DFT results

DFT (PBEsol) predicts that a 2D sheet of hafnium tin molybdenum sulfide HfSnMoS$_{6}$ (remark: doubtful: the cell and its end members may not have kept one structure) has a mixing energy relative to isostructural HfSn$_{2}$S$_{6}$ and HfMo$_{2}$S$_{6}$ sheets of 47.47 meV per atom.